Simulation summary

amorphous GaZnO_x (Ga/Zn = 5/1), Ga atom (neighbours O at 1.79, 1.81, 1.84 and 1.88 Å; nearest metal Ga at 2.71 Å), non-defective cell, melt-quench realization 8; LAK ΔSCF on r2SCAN geometries (remark: not checked against measurements; a learned potential made the glass); ΔBE(Ga 2p) relative to the Ga mean in the defect-free film -0.37 eV
an O vacancy with added H near the interface of Al2O3 on GaN(0001), 1.1 Å into the amorphous Al2O3 from interface 1, the Ga face, (0001), of GaN against Al2O3; HISS (remark: one site in one model; includes a wider rearrangement of the stack; a lower structure may be missing; not checked against measurements); ΔE_rxn for passivation at E_F = (E_C + E_V)/2 of GaN (molecular H₂ reservoir, negative = exothermic) -0.41 eV
polar orthorhombic (Pca21) ZrO₂ with La on 6.25% of the cation sites and compensating vacancies on 1.56% of the O sites, uniform switching with polar-spacer interchange, (001) film, ε_biax = -1%, one quasirandom Zr₃₀La₂O₆₃ cell; HSE06 on r2SCAN+rVV10 geometries (remark: not checked against measurements); energy barrier for polarization reversal 35.2 meV per formula unit
Pca2_1 HfO₂ (111) slab in vacuum (10 cation layers), polarization along c, per 45 Å² cell: 4 H₂O on each side, 1 H⁺ removed from the positive side and added to the negative side; r2SCAN+rVV10 (remark: not checked against measurements); interlayer spacing between cation layers 1 and 2 (numbered from the positively polarized surface) 2.943 Å; interlayer spacing between cation layers 2 and 3 (numbered from the positively polarized surface) 2.939 Å; interlayer spacing between cation layers 3 and 4 (numbered from the positively polarized surface) 2.939 Å; interlayer spacing between cation layers 4 and 5 (numbered from the positively polarized surface) 2.939 Å; interlayer spacing between cation layers 5 and 6 (numbered from the positively polarized surface) 2.939 Å; interlayer spacing between cation layers 6 and 7 (numbered from the positively polarized surface) 2.939 Å
silicon nitride wet-etch step in which H2O cleaves the Si-N bond of the model cluster Si(NH₂)₂(OH)-NHSiH₃ in aqueous solution, in neat water with 2 additional explicit waters, associative route; r2SCAN-D4/SMD//B3LYP-D4 (remark: this method missed its lab check); Gibbs free energy of the reactant complex relative to the separated reactants at 25 °C 3.5 kJ/mol; relative Gibbs free energy of TS1 (Si-O bond forming and 2 H transfers, 25 °C, separated reactants set to zero) 44.2 kJ/mol; ΔG for forming the first intermediate, an adduct, from the separate reactants at 25 °C -13.4 kJ/mol; ΔG of TS2 vs. separated reactants (H transfer, 25 °C) 15.8 kJ/mol; relative Gibbs energy of the adduct INT2 (25 °C, separated reactants as zero) 19.7 kJ/mol; G(INT3, adduct) − G(separated reactants) at 25 °C 7.3 kJ/mol
Ni₃Al (Pm3̄m), randomly located oxygen interstitial defects (O_i), 12.0 per 100 host sites, ferromagnetic initial configuration; PBEsol; ρ_calc 7.36 g/cm3; volume change relative to the perfect crystal with the same number of lattice sites (uncertainty at least 0.5 percentage points) 9.2 %
amorphous InGaZnO4, reaction Zn-O + H2 → Zn-H + H-O of one molecule with one Zn-O bond, at one 2.05 Å bond picked as typical, with the attacked Zn bonded to 5 O, and the leaving O to 2 In and 2 Zn at angles of 94°, 101° and 118° to the bond; transition-state theory on r2SCAN+rVV10 (remark: not checked against measurements; a learned potential made the glass; may be several orders of magnitude too high; the search is unsure in glasses with a metal; reducing the cations instead may be far more favourable; rough, as the saddle's unstable mode wasn't resolved; no tunnelling or back reaction); log10(k/s⁻¹) at 25 °C, with the molecule already next to the bond 5.8; base-10 logarithm of the per-bond reaction rate in s⁻¹ under equilibrium with the gas phase (p = 1 bar, T = 25 °C) -22.9
Si(100)-(2×1), with one OH and one H on each dimer, and every OH on the same side of the row, N atom (in C6H19AlN3; bonded to 2 C and Al; accepting an H bond from O) of reacted Al(NMe2)3 (turned into C6H19AlN3 (with H from the slab, on O)), coverage 0.85 per nm²; PBEsol ΔSCF on r2SCAN+rVV10 geometries (remark: its lab check passed, but had no case like this; the surface is metastable, as it has a lower form; other products may be lower); binding energy E_b of the nitrogen 1s level with respect to the vacuum level of the surface without adsorbates (calibrated to one measured line) 402.89 eV
bare AlN(10-10), ordered monolayer of the thiol C6H6S (R-SH → RS* + H*, R = phenyl, H* on a surface anion); rev-vdW-DF2 (remark: this kind of calculation missed its lab check); packing density with the lowest energy per molecule among 2.59, 3.24 and 4.32 2.59 molecules/nm²
added carbon atom in amorphous W₄N, mean across simulation boxes, uncorrected for zero-point motion; r2SCAN (remark: not checked against measurements; a cell of the glass isn't fully settled; the settled glass's own saddles weren't calculated, which makes the barrier unsure; for H in metallic glasses such barriers are mostly above the measured ones; a learned potential made the glass); E_P per atom, from diamond 1.57 eV
SiO₂(101) (α-cristobalite, 4.9 single silanols/nm²), reaction O-Al(iBu)2* → O-AlH(iBu)* + Me2C=CH2 (β-hydride elimination; following O-H* + Al(iBu)3 → O-Al(iBu)2* + isobutane; the grafted Al is bonded to one O and one OH of the surface), periodic cell with a 1.63 nm² cross section; r2SCAN+rVV10 (remark: not checked against measurements); reaction energy to the separated products 2.11 eV; reaction energy to the separated products, at the best site found 1.24 eV; reaction energy excluding product desorption 1.20 eV; desorption energy of the gaseous byproduct 0.91 eV
Mo(CO)₆ adsorbate on tetragonal MoSi₂(112) (Si termination) precovered with CH₃ at 4.8 nm⁻², simulation cell of 1.65 nm² in the surface plane; rev-vdW-DF2; sum of net atomic Bader charges over the adsorbate -0.03 e; Δφ on adsorption 0.00 eV; harmonic ν_max of the adsorbate 2099 cm^-1
bilayer of a-Al₂O₃ on top of a-In₃GaZn₂O₈, Zn atom (bonded to 4 O at 1.90 to 2.02 Å; 3.4 Å from the defect's centre; 1.9 Å into the amorphous In3GaZn2O8 from the interface) at an O vacancy with added 2 H (charge +4; 2.3 Å into the amorphous In3GaZn2O8 from the interface) in a stack; PBEsol ΔSCF on HSE06 geometries (remark: atoms' shifts narrowly missed their lab check; one small model of the interface; includes a wider rearrangement of the stack; an unsure alignment; the passivant doesn't stay bonded at the defect; the defect has rebonded away from its first site); Zn 2p BE shift (reference: mean peak position inside the amorphous In₃GaZn₂O₈, defect absent) 0.17 eV; ΔE_init(Zn 2p) relative to the mean binding energy inside defect-free a-In₃GaZn₂O₈ 0.12 eV; Zn 2p CLS, screening part (ref. mean line inside defect-free a-In₃GaZn₂O₈) 0.05 eV
monoclinic ZrO₂ (P2₁/c), Zr-site Y, charge 0, spin 1/2, about C1 symmetry, nucleus: O with 2 Zr at 2.00 to 2.12 Å and 1 Y at 2.17 Å, 2.89 Å from the atom with the most spin; r2SCAN on HSE06 geometries (remark: a lower, rearranged state exists; in a test radical the isotropic part was over 25% off the all-electron value); isotropic hyperfine parameter a for ¹⁷O -8.47 MHz; anisotropic ¹⁷O hyperfine coupling constant b (A∥ = a + 2b) -7.98 MHz
4H-SiC, O at an interstitial site neighboring Si-site Be, 4H polytype, charge 0, Cs symmetry, local vibrational mode: the highest of 2, shared by the defect's Be and O; PBEsol at r2SCAN's lattice; harmonic vibrational frequency (96-site supercell, single k-point) 1075 cm^-1
polar Pca2₁ Hf₀.₅Zr₀.₅O₂ with cation-site fractions of 12.5% La and 6.25% Mo, 0 GPa, one Hf₁₃Zr₁₃La₄Mo₂O₆₄ quasirandom supercell, spatially uniform +P to −P switching, cross-plane oxygen motion through Pbcm; HSE06 on r2SCAN+rVV10 geometries; theoretical bandgap energy (at the transition state) 2.66 eV
cubic rocksalt (B1) GaN with calcium and niobium substituting 25% and 12.5% of the cations, respectively, stress-free, Ga₃₀Ca₁₂Nb₆N₄₈ SQS supercell, one configuration; LDA (remark: not checked against measurements); cell parameter a 4.468 Å
hexagonal GaN, N-site vacancy neighboring Ga-site Fe, total spin moment of 4 μB in the +2 charge state and 5 μB in the +1 charge state; DD-r2SCAN (remark: from an extrapolated curve; such barriers missed their lab check, and real ones can be far lower); classical barrier to hole trapping by the defect in charge state +1, from configuration-coordinate curves 0.00 eV
tetragonal rutile SnO₂, Sn-site Tc, total spin moment of 1 μB in the +2 charge state and 2 μB in the +1 charge state; HSE06 + one-dimensional multiphonon theory (remark: such values missed their lab check badly, and real capture can be far faster); direct multiphonon hole capture cross-section at 300 K, charge state +1 1.2e-18 cm²; direct multiphonon hole capture cross-section at 150 K, charge state +1 1.3e-19 cm²; direct multiphonon hole capture cross-section at 450 K, charge state +1 2.9e-18 cm²; C_p (300 K, direct multiphonon capture, defect charge q = +1 before capture) 1.1e-11 cm³/s; local Arrhenius activation energy of the cross-section for capturing a hole at charge +1, near 300 K 0.07 eV
Pt(111) with a quarter monolayer of O adsorbed at fcc hollows in a (2×2) pattern, Ru atom (in C5H5Ru; bonded to 5 C, and to O and 2 Pt of the surface) of the adsorbed product of the step RuCp2 → Ru(C5H5)* + C5H5*, adsorbed at a surface density of 0.94 × 10¹⁴ per cm²; RPBE ΔSCF on r2SCAN+rVV10 geometries (remark: its lab check passed, but had no case like this; the program warned about the relaxation's electronic state; its calibration, in a metal, may not carry over; the product may have lower forms; less sure for a transition metal in a compound); binding energy of the Ru 3d5/2 photoemission line (zero at the Fermi level, calibrated using one measured line) 280.20 eV
Cu at the symmetric Σ9 (221)[11̄0] tilt GB in Ir (fcc), substituted for Ir, areal solute concentration 1.13 atoms/nm²; r2SCAN + Landauer transport (remark: this method missed its lab check on pure metals' clean boundaries; may not be converged); added area-specific resistance vs. the undoped boundary 0.013 fΩ m²; resistance–area product (RA) 0.647 fΩ m²; mean electron reflectivity 55.9 %; ballistic Landauer conductance per unit area 0.8635 ×10¹⁵ S/m²
intermediate no. 3 in the aqueous reaction of the H₂F₃⁻ anion that cleaves the Si-N bond of Si(CH₃)(NH₂)₂-NHSiH₃, a SiCN cluster model, 3 further explicit waters, etchant at 1 mol/L, associative path; at this point: adduct; B3LYP-D4/C-PCM; Si–N_LG distance (LG: leaving group) 1.843 Å
bare α-Al2O3(1-102), Cl atom (bonded to Hf, and to Al of the surface; one of 3 alike) of intact adsorbed HfCl4, coverage 0.82 per nm²; PBEsol ΔSCF on r2SCAN+rVV10 geometries (remark: its lab check passed, but had no case like this); binding energy E_b of the chlorine 2p3/2 level with respect to the vacuum level of the surface without adsorbates (calibrated to one measured line) 204.39 eV
rutile TiO₂ supercell (16 formula units) with 1 Lu substituting for Ti and 1 F for O, minimum-energy configuration among those examined, no residual stress, sp. gr. Cm; HSE06 on r2SCAN+rVV10 geometries (remark: not checked against measurements; the rutile cell can't hold a distortion that may lower it; 4f levels left out); theoretical bandgap energy 3.49 eV
Mo(110) with 0.5 ML O in threefold hollows, (2×1), one impact of a neutral 35 eV Ar atom, incident along the normal, on a line that passes 0.97 Å from Mo 0.1 Å below the top and 1.70 Å from Mo at the top, slab at 0 K, depths below the host's highest atom, negative above it; r2SCAN molecular dynamics (remark: one trajectory, not a mean); projectile depth position (t = 1 fs) -3.99 Å; projectile depth position (t = 6 fs) -3.34 Å; projectile depth position (t = 11 fs) -2.69 Å; projectile depth position (t = 16 fs) -2.04 Å; projectile depth position (t = 21.1 fs) -1.42 Å; projectile depth position (t = 25.4 fs) -1.00 Å
β-Ga₂O₃ (C2/m), interstitial O neighboring Ga-site Sn, charge 0, spin 1/2, on the Ga site with 6 O at a mean 2.00 Å, about C1 symmetry, nucleus: Ga with 5 O at 1.83 to 2.22 Å, 2.22 Å from the atom with the most spin; r2SCAN on HSE06 geometries (remark: this charge is never the stable one); C_Q(⁶⁹Ga) 22.5 MHz; net spin within the atom's Voronoi cell -0.007 electrons
amorphous indium gallium zinc oxide with an atomic ratio of In:Ga:Zn = 2:3:1, Ga atom (bonded to 4 O at 1.81 to 1.87 Å) (the 3rd highest in coupling of 3 such), non-defective cell, melt-quench realization 7; r2SCAN with semicore states (remark: such values missed their lab check; a learned potential made the glass; the sign means little, as η is near 1); C_Q (e²qQ/h) of ⁷¹Ga -12.3 MHz
pseudomorphic Al0.25Ga0.75N on GaN(0001), N atom (bonded to 4 Ga at 1.86 to 2.01 Å; 3.2 Å from the defect's centre; 3.5 Å into the GaN from the interface at the N face (000-1) of GaN) at an N vacancy (charge +3; 3.6 Å into the GaN from the interface at the N face (000-1) of GaN) in a stack; r2SCAN ΔSCF on HSE06 geometries (remark: atoms' shifts narrowly missed their lab check; one small model of the interface; the alloy is an ordered stand-in); N 1s binding energy shift referenced to the average in the interior of defect-free GaN 1.22 eV
reaction Ru(PhEt)(chd)* → Ru(cyclo[C(CH2CH2)CHCHCHCHCH])(chd)* + H* on Ru(10-15) precovered with 1.2 PhEt per nm², 1.69 nm² cell, PhEt: ethylbenzene, chd: 1,3-cyclohexadiene; harmonic transition-state theory on r2SCAN+rVV10//rev-vdW-DF2 (remark: the same calculation in rev-vdW-DF2 missed its lab check on clean surfaces' barriers; an adsorbate's ring lies on the surface, and has nearly left its metal; may be too fast, as any rise to the separated fragments isn't counted); base-10 logarithm of the forward reaction rate constant in s⁻¹ at 200 °C 3.4; base-10 logarithm of the forward reaction rate constant in s⁻¹ at 300 °C 5.0; base-10 logarithm of the forward reaction rate constant in s⁻¹ at 400 °C 6.1
ScAl (Pm-3m), Ru migration by the vacancy mechanism, starting from Ru on Sc's site and a vacancy of Sc, whose lowest pair has Ru moved to Al's site; optB86b-vdW on r2SCAN geometries (remark: not checked against measurements; the whole cell distorts, so it may depend on the cell's size; an upper bound; activation energies built on it missed their lab check); E_m (3D) 1.48 eV; highest saddle-point energy for solute jumps, relative to the most stable solute–vacancy pair 1.29 eV
amorphous indium gallium zinc oxide with an atomic ratio of In:Ga:Zn = 2:1:2, Zn atom (neighbours O at 1.97, 1.98, 2.09 and 2.39 Å; H at 1.70 Å; nearest metal In at 3.07 Å; 1.7 Å from the defect) at interstitial H (charge -1; as H on metal; nearest metals Zn at 1.7 Å, Zn at 1.8 Å, In at 3.0 Å, Ga at 3.0 Å and In at 3.2 Å); r2SCAN ΔSCF (remark: not checked against measurements; a learned potential made the glass; usually not the lowest form at this charge; without the cell's charged background, about 0.2 eV higher per unit of positive charge); ΔBE(Zn 2p) relative to the Zn mean in the defect-free film -0.26 eV
gas-phase dissociative ionization e⁻ + W(NMe2) → W + NMe2⁺ (rearranged) + 2 e⁻; r2SCAN-D4//ωB97X-D3(BJ) (remark: not checked against measurements; includes a large, rough spin-orbit shift; a ground state's spin is unsure); thermochemical threshold at 0 K 9.00 eV